YTiRuO₆ in C2/m, No. 12 / r2SCAN meta-GGA / bulk modulus 166 GPa
hR6-CaSi₂ / r²SCAN+rVV10 / bulk modulus 68 GPa
Zr2MoCo2 in Immm / r2SCAN meta-GGA / bulk modulus 172 GPa
MgAs₂ in I4₁22, No. 98 / r²SCAN+rVV10 / bulk modulus 44 GPa
Y₂Ni₂O₇ in Fd-3m, No. 227 / r²SCAN+U / bulk modulus 207 GPa
ordered LiIn₀.₁₂₅Ga₀.₈₇₅Te₂ in P1, No. 1 / r²SCAN+rVV10 / bulk modulus 30 GPa
Mg₄Ta₃W₂Au₅ in P4/mmm, No. 123 / r2SCAN meta-GGA / bulk modulus 131 GPa
V₂WRe in P4₂/mmc, No. 131 / r2SCAN meta-GGA / bulk modulus 276 GPa
Sr₂YO₃ in Immm, No. 71 / r²SCAN+rVV10 / bulk modulus 115 GPa
hexagonal close-packed Ru / r2SCAN meta-GGA / bulk modulus 340 GPa [experimental value: bulk modulus 320.8 GPa (298 K, isothermal)]
BeAl₃₁As₃₂ in P-43m, No. 215 / r2SCAN meta-GGA / bulk modulus 76 GPa
Li₃MgBiSe in R3m, No. 160 / r²SCAN+rVV10 / bulk modulus 34 GPa
ordered HgAs₀.₅P₁.₅ in Pc, No. 7 / r²SCAN+rVV10 / bulk modulus 61 GPa
ZnSc₈Hf₃Ti₄N₁₆ in R3m, No. 160 / r2SCAN meta-GGA / bulk modulus 238 GPa
Ca₃YO₄ in Pm-3m, No. 221 / r2SCAN meta-GGA / bulk modulus 131 GPa
Cu₂HfTa₂WO₁₁ in C2/c, No. 15 / r²SCAN+U / bulk modulus 183 GPa
NaBO2 in P63/m / r2SCAN meta-GGA / bulk modulus 42 GPa
NiSb₂O₄ in P4₂/mbc, No. 135 / r²SCAN+U / bulk modulus 65 GPa
CsIn₂SbAs in I4mm, No. 107 / r2SCAN meta-GGA / bulk modulus 20 GPa
K₂TiOS₂ in P2₁/c, No. 14 / r²SCAN+rVV10 / bulk modulus 27 GPa
TiO₂ in Pn-3m, No. 224 / r²SCAN+rVV10 / bulk modulus 200 GPa [experimental value: TiO2 (phase not stated): bulk modulus 214 GPa (adiabatic)]
Ta₅V₇O₂₄ in Pm, No. 6 / r²SCAN+U / bulk modulus 223 GPa
NiBi₂ in Fm-3m, No. 225 / r²SCAN+rVV10 / bulk modulus 83 GPa
HgZnGeS₄ in I-4, No. 82 / r²SCAN+rVV10 / bulk modulus 47 GPa